HSE06 run on BaLaCuTeSe2 (space group Cmcm) finished: computed smallest valence-to-conduction band separation at the same k-point = 1.85 eV, D_calc = 5.55 g/cc
PBE run on Pt5P2 (space group C2/c), no spin finished: volume = 16.5 A^3/atom
LDA run on BaSc2F8 (space group No. 225) finished: mean energy of the filled barium p states = -7.10 eV
r2SCAN run on NiPtAl4 (space group No. 141) finished: formation enthalpy = -0.70 eV per atom